Calculated properties

According to r²SCAN+rVV10, an isolated Rh adatom on Cu(100) (remark: this method missed its lab check on barriers) has an Ea for hopping along the fast-diffusion direction of 0.894 eV and an activation barrier for atomic exchange between the adatom and the surface layer of 0.804 eV. At the RPBE level, a single adatom of Cu on the Ir(111) substrate capped with one pseudomorphic Ru layer (remark: not checked against measurements; the added element's arrangement is assumed) shows an Ea for hopping along the fast-diffusion direction of 0.110 eV. At the RPBE level, a single Cu adatom on Mo(110) under 3% of biaxial compression (remark: not checked against measurements) shows an Ea for hopping along the fast-diffusion direction of 0.198 eV. At the r²SCAN+rVV10 level, an isolated Mo adatom on Ru(0001) with 25% Cr in the top layer (remark: not checked against measurements; the added element's arrangement is assumed) shows an Ea for hopping along the fast-diffusion direction of 1.066 eV. At the RPBE level, an isolated Cu adatom on W(110) with 25% Ti in the top layer (remark: not checked against measurements; the added element's arrangement is assumed) shows an Ea for hopping along the fast-diffusion direction of 0.454 eV. According to r²SCAN+rVV10, a single Mo adatom on Co(0001) under 3% of biaxial compression (remark: not checked against measurements) has an Ea for hopping along the fast-diffusion direction of 0.169 eV.